transition-state theory on r²SCAN+rVV10 run on clean (0001) facet of Ru, reaction HfCp(NMe2)3 → Hf(C5H5)(NMe2)2* + NMe2* (HfCp(NMe2)3 = (cyclopentadienyl)tris(dimethylamido)hafnium) at a full inhibitor layer of ethanol (bound by EtOH → C2H5O* + ½ H2; 5.7 per nm²), less one molecule per cell,, 1.57 nm² cell, gas at 10 Pa (remark: not checked against measurements; a product has no bond to the surface, and might desorb; an unconfirmed saddle; the inhibitors move aside, over an unknown barrier; with estimated vibrations) finished: log10 of the net rate per site in s⁻¹ at 150 °C, for this reaction in the absence of competing ones = -14.3, log10 of the net rate per site in s⁻¹ at 250 °C, for this reaction in the absence of competing ones = -12.9, log10 of the net rate per site in s⁻¹ at 350 °C, for this reaction in the absence of competing ones = -12.0
r²SCAN+rVV10 run on pseudomorphic W/Ta(110), 3 monolayers finished: surface work function = 4.75 eV, minimum first-layer–substrate Ta distance = 2.76 Å, Bader atomic charge averaged over the first layer = -0.25 e, size of the outermost atomic layer's Hirshfeld spin moment, per atom = 0.00 μB, d-band centre of the outermost atomic layer, referenced to the Fermi energy = 0.14 eV
transition-state theory on r²SCAN+rVV10 run on bare Mo(110), tricarbonyl(trimethylenemethane)ruthenium adsorbed on a full inhibitor layer of (dimethylamino)trimethylsilane (bound by SiMe3(NMe2) → SiC5H14N* + ½ H2; 2.0 per nm²), less one molecule per cell,, 1.54 nm² cell (remark: not checked against measurements; the adsorbed molecule has taken so much charge that it has all but reacted; with estimated vibrations) finished: Arrhenius activation energy of molecular desorption at 250 °C = 5.79 eV, log10 of the prefactor of molecular desorption in s⁻¹ at 250 °C = 19.8, lg(k_des/s⁻¹), molecular desorption, T = 150 °C = -49.1, lg(k_des/s⁻¹), molecular desorption, T = 250 °C = -35.9, lg(k_des/s⁻¹), molecular desorption, T = 350 °C = -27.0
PBEsol (partly with r²SCAN force constants) + T-matrix and Boltzmann transport run on zinc-blende BP, point defect C_i, charge +1, 1 unpaired electron, no free-carrier scattering, 1e20 defects/cm³ (remark: the same calculation in r2SCAN missed its lab check on dopants that give free carriers; leaves out scattering by the defect's spin or reorientation; from a small supercell, whose images affect the defect strongly) finished: average rate of phonon scattering by defects at 1.5 THz = 0.21 ns⁻¹, average rate of phonon scattering by defects at 2 THz = 0.74 ns⁻¹, average rate of phonon scattering by defects at 3 THz = 5.5 ns⁻¹, average rate of phonon scattering by defects at 4 THz = 35 ns⁻¹, average rate of phonon scattering by defects at 6 THz = 150 ns⁻¹, average rate of phonon scattering by defects at 8 THz = 110 ns⁻¹
B2GP-PLYP-D3(BJ)//ωB97X-D3(BJ) run on gaseous WO2I2, name: diiododioxotungsten (remark: not checked against measurements) finished: ionisation energy (vertical) = 9.99 eV, adiabatic IP = 10.07 eV, electron affinity E(optimized neutral) − E(optimized anion) = 2.23 eV
a mean-field microkinetic model on r²SCAN+rVV10//rev-vdW-DF2 (worse than guessing on published processes) run on thermal (plasma-free) ALD of Ir on Ir(211), Ir(acac)(CO)2 + HCOOH chemistry, doses: 10 Pa for 2 s then 100 Pa for 10 s, with 5 s purges, acac: acetylacetonate (remark: this model missed its lab check; every site acts as a step edge in the model; the precursor already loosens a ligand as it lands; the model has no sink for the precursor's carbon, so any that stays limits growth; self-limited growth) finished: net Ir gain per ALD cycle at a substrate temperature of 400 °C = 6.3 atoms/nm²
r²SCAN+rVV10 run on TiCl4 on clean anatase TiO2(001), coverage 0.78 per nm², intact (remark: partly dissociated, with a bond stretched by over 18%; the real surface's reconstruction is left out; at best metastable, as a reacted form is lower in r2SCAN+rVV10; a bond of the surface opens) finished: surface deformation energy = 3.52 eV, deformation energy of the adsorbate = 3.99 eV, interaction energy between the distorted adsorbate and distorted surface = -11.06 eV, nonlocal correlation contribution to the adsorption energy (dispersion) = -0.49 eV, adsorption ΔZPE = 0.04 eV, highest harmonic wavenumber of the adsorbate = 559 cm-1
r²SCAN+rVV10 run on bare Si(100), with buckled dimers (p(2×2)), Si atom (in CH3Cl2Si; bonded to C and 2 Cl, and to Si of the surface) of reacted SiMeCl3 (split into CH3Cl2Si (on Si) and Cl (on Si)), coverage 0.85 per nm² (remark: other products may be lower) finished: r(Si-C) = 1.85 Å, Si-Cl bond length (min) = 2.06 Å, Si-Cl bond length (max) = 2.08 Å, Si–Si bond length to the surface = 2.33 Å, vertical offset Δz from the highest non-H atom of the pre-adsorption surface = 1.8 Å